First-principles data

The (100) facet of Ir$_{2}$Mo (space group Pnma, orthorhombic) (4.8 Å thick film) was studied in GAM, where its WF equals 4.75 eV.